At the r2SCAN+rVV10 level, AgNi$_{2}$Ge (P4/mmm) shows a ΔH$_{f}$ of 0.07 eV/atom.

According to optB86b-vdW, Hf6NiGa2 (P-62m) (remark: doubtful: it includes the strain energy of another functional's geometry) has a ΔH$_{f}$ of -0.40 eV/atom.

According to DFT-PBEsol, tricopper germanide (P6$_{3}$/mmc) has a ΔH$_{f}$ of -0.03 eV/atom.

At the PET-OMat-S (machine-learned potential) level, SrZrRh2 (P4/mmm) shows a ΔH$_{f}$ of -0.56 eV/atom.

According to BEEF-vdW, ordered Sn$_{0.5}$Si$_{0.5}$STe (P2$_{1}$) has a ΔH$_{f}$ of -0.31 eV/atom.

At the DFT-HSE06 level, Cu$_{2}$Pt$_{5}$Pd (I4/mmm) shows a ΔH$_{f}$ of -0.16 eV/atom.

According to PET-OMat-S (machine-learned potential), ordered Sc$_{0.5}$Al$_{0.25}$Ga$_{0.25}$N (C2/m) has a ΔH$_{f}$ of -1.25 eV/atom.

According to DFT-r2SCAN, ZrY$_{3}$O (Pm$\bar{3}$m) has a ΔH$_{f}$ of -1.16 eV/atom.

According to DFT-PBEsol, MnFeB2 (Imm2) has a ΔH$_{f}$ of -0.31 eV/atom.

According to MACE-MPA-0 (machine-learned potential), YIn$_{3}$Sb$_{2}$Te$_{6}$ (Cm) has a ΔH$_{f}$ of -0.45 eV/atom.

At the DFT (LDA) level, SrLaAg2As2 (P-3m1) (remark: doubtful: it includes the strain energy of another functional's geometry) shows a ΔH$_{f}$ of -0.81 eV/atom.

According to DFT-HSE06, PdMoNbZr (F$\bar{4}$3m) has a ΔH$_{f}$ of -0.24 eV/atom.

According to PBEsol+D3(BJ), CdHgZn2Te4 (P-42m) has a ΔH$_{f}$ of -0.24 eV/atom.

According to RPA@r2SCAN, half-Heusler SnRhTa has a ΔH$_{f}$ of -0.53 eV/atom.

According to DFT-r2SCAN, SnBaO$_{2}$ (Pmmn) has a ΔH$_{f}$ of -2.13 eV/atom.

At the DFT-HSE06 level, Na$_{2}$B$_{2}$ZrO$_{6}$ (R$\bar{3}$m) shows a ΔH$_{f}$ of -2.71 eV/atom.

At the PET-OMat-S (machine-learned potential) level, Al$_{3}$Co$_{2}$Ni (P4/mmm) shows a ΔH$_{f}$ of -0.61 eV/atom.

According to r2SCAN+rVV10, Ti$_{2}$TaScP$_{2}$ (I4mm) has a ΔH$_{f}$ of -1.09 eV/atom.

According to DFT-PBEsol, CsRb2KAu2Bi2 (Pm) has a ΔH$_{f}$ of -0.39 eV/atom.

At the r2SCAN+rVV10 level, CuNi$_{2}$Mg$_{3}$ (Cmmm) shows a ΔH$_{f}$ of -0.05 eV/atom.

At the RPA@r2SCAN level, HfTe (P6$_{3}$mc) shows a ΔH$_{f}$ of -0.24 eV/atom.

At the TM level, Ta3CN2 (P-62m) shows a ΔH$_{f}$ of -0.97 eV/atom.

According to DFT (LDA), Zr$_{3}$Te (Pm$\bar{3}$m) has a ΔH$_{f}$ of -0.43 eV/atom.

According to DFT (LDA), ordered Ga$_{0.2}$Al$_{0.8}$Sb (I$\bar{4}$) has a ΔH$_{f}$ of -0.13 eV/atom.

At the MS-PBEl level, Zr$_{2}$MgN (R$\bar{3}$m) (remark: doubtful: it includes the strain energy of another functional's geometry) shows a ΔH$_{f}$ of -0.87 eV/atom.

According to rVV10, Rh$_{2}$TaB$_{4}$ (Immm) (remark: doubtful: it includes the strain energy of another functional's geometry) has a ΔH$_{f}$ of -0.42 eV/atom.

At the r2SCAN+D3(BJ) level, Mg$_{2}$SeBr$_{2}$ (P$\bar{3}$m1) shows a ΔH$_{f}$ of -1.74 eV/atom.

According to DFT-r2SCAN, WTa$_{4}$C$_{2}$N$_{3}$ (P3m1) has a ΔH$_{f}$ of -0.88 eV/atom.

At the DFT-r2SCAN level, YZnSbO (P4/nmm) shows a ΔH$_{f}$ of -1.89 eV/atom.

According to DFT-PBEsol, BeLiAs (P6$_{3}$/mmc) has a ΔH$_{f}$ of -0.44 eV/atom.

At the SCAN level, AgAuNiSr (R3m) (remark: doubtful: it includes the strain energy of another functional's geometry) shows a ΔH$_{f}$ of -0.25 eV/atom.

According to r2SCAN+D3(BJ)-ATM, In$_{2}$SbAlAs$_{4}$ (R3m) (remark: doubtful: it includes the strain energy of another functional's geometry) has a ΔH$_{f}$ of -0.15 eV/atom.